First-principles data

1. Br6 Fr2 Rb1 Sc1 (Fm-3m, No. 225): r²SCAN+rVV10 formation energy -2.0 eV/atom
2. DyNiIn2 (Cmcm): DFT-r2SCAN interband contribution to ε_2 at 0.5 eV 44, interband contribution to ε_2 at 0.75 eV 26, interband contribution to ε_2 at 1 eV 31, interband contribution to ε_2 at 1.25 eV 25, interband contribution to ε_2 at 1.5 eV 30, interband contribution to ε_2 at 2 eV 19
3. BiPtTe (P21/m): r²SCAN+rVV10 DOS at the Fermi level (SOC included) 0.42 per eV per atom
4. La4 O4 Se3 (Amm2, No. 38): DFT-r2SCAN number of 4p electrons per selenium atom in filled states 4.5, barycentre of the filled part of the Se 4p band referenced to the valence band edge E_v -1.92 eV
5. HfTaN (C2/m): DFT-r2SCAN elastic modulus c44 186 GPa, elastic modulus c55 171 GPa, elastic modulus c66 102 GPa, elastic modulus c15 -4.1 GPa, elastic modulus c25 24.2 GPa, elastic modulus c35 -10.9 GPa
6. Br6 Li2 Na1 Sc1 (C2, No. 5): r²SCAN+rVV10 electron effective mass at 7° from the a axis 3.9 m₀, effective mass of electrons along the crystallographic b axis 5.7 m₀, m_e* (7° from c*) 7.0 m₀
7. F7 O5 V4 (P1, No. 1): r²SCAN+U cell volume per atom 12 Å³ per atom
8. Br6 Cd1 Cr1 Cs2 (I4/mmm, No. 139): r²SCAN+U+rVV10 calculated smallest direct gap 0.89 eV
9. CsPrP4O12 (P21): DFT-r2SCAN ratio of bulk modulus to shear modulus 1.76, longitudinal sound velocity 5.06 km s⁻¹, shear wave velocity 2.87 km s⁻¹, mean sound speed 3.20 km s⁻¹, θ_Debye 376 K, lower limit of lattice thermal conductivity 0.94 W m-1 K-1
10. Na2CaThF8 (I-4m2): DFT-r2SCAN zz component of the Ca electric-field-gradient tensor in its principal axis system -0.185 ×10²¹ V/m², EFG asymmetry parameter η at the Ca site 0.00, magnitude of e²qQ/h at the Ca site 0.183 MHz, highest NQR transition frequency for Ca 0.039 MHz, zz component of the Th electric-field-gradient tensor in its principal axis system -4.45 ×10²¹ V/m², EFG asymmetry parameter η at the Th site 0.00
11. La2 Ni1 Rh2 Si3 (Amm2, No. 38): DFT-r2SCAN interband contribution to ε_2 at 3 eV 12, interband contribution to ε_2 at 5 eV 8.7
12. Cs3 O3 S1 V1 (P21/m, No. 11): r²SCAN+rVV10 distance between the nearest vanadium and oxygen atoms 1.69 angstrom, distance between the nearest vanadium and sulfur atoms 2.24 angstrom, distance between the nearest cesium and oxygen atoms 2.91 angstrom